Simulation summary

Within HSE06, triclinic GaSe2 (P-1, No. 2) is found to have a calculated band gap of 1.51 eV.